formula & space group & case & functional & result \\
\hline
Sc2In2S & R-3m & -0.5% uniaxial strain along [11-20] & PET-MAD-S 1.6 (machine-learned potential) & lowest optical phonon frequency at Γ (imaginary shown as negative) 45.64 1/cm \\
HfRuCuSi$_{2}$ & #119 & biaxially strained by +0.75% in the (001) plane & MACE-MPA-0 (machine-learned potential) & lowest optical phonon frequency at Γ (imaginary shown as negative) 86.24 1/cm \\
Mg2As2O7 & C2/m & at 15 GPa & PBEsol & lowest optical phonon frequency at Γ (imaginary shown as negative) -132.3 1/cm \\
InGeGaTe$_{3}$ & #107 & +2% (100) biaxial strain, out-of-plane dimension fixed & PBEsol & lowest optical phonon frequency at Γ (imaginary shown as negative) -47.25 1/cm \\
NbS & P-6m2 & +2% biaxial strain in the (10-10) plane & rev-vdW-DF2 & lowest optical phonon frequency at Γ (imaginary shown as negative) 332.3 1/cm \\
Sb$_{2}$Se$_{2}$Te & #166 & -1% uniaxial deformation along [11$\bar{2}$0] & rVV10 & lowest optical phonon frequency at Γ (imaginary shown as negative) 41.55 1/cm \\
TiTaNbIr & #216 & biaxially strained by -1% in the (001) plane & PBEsol & lowest optical phonon frequency at Γ (imaginary shown as negative) 159.1 1/cm \\
RuGaGe & F-43m & - & PBEsol & lowest optical phonon frequency at Γ (imaginary shown as negative) 182.2 1/cm \\
L12 PdCu$_{3}$ & - & under 1.5 GPa pressure & HSE06 & lowest optical phonon frequency at Γ (imaginary shown as negative) 145.8 1/cm \\
Cd3HgSe4 & R3m & - & PBEsol & lowest optical phonon frequency at Γ (imaginary shown as negative) 21.78 1/cm; lattice thermal conductivity perpendicular to the c axis at 300 K 2.454 W/m-K \\
beta-dimagnesium silicide & - & - & PBEsol & lowest optical phonon frequency at Γ (imaginary shown as negative) 260.8 1/cm \\
ordered Sn$_{0.5}$Ge$_{0.5}$N & #122 & lattice parameters set to ZnGeN$_{2}$ values & PBEsol & lowest optical phonon frequency at Γ (imaginary shown as negative) -277.3 1/cm \\
MgPdTe & F-43m & - & r2SCAN & lowest optical phonon frequency at Γ (imaginary shown as negative) 110.3 1/cm \\
AlGa$_{2}$PSb$_{2}$ & #119 & - & SevenNet-l3i5 (machine-learned potential) & lowest optical phonon frequency at Γ (imaginary shown as negative) 68.49 1/cm \\
WGa2 & Cmcm & on the lattice of WAl2 & r2SCAN & lowest optical phonon frequency at Γ (imaginary shown as negative) 103.7 1/cm \\
InGaAl2Sb2As2 & Cm & +3.6% uniaxial strain along [010], other dimensions held & r2SCAN & lowest optical phonon frequency at Γ (imaginary shown as negative) 45.16 1/cm \\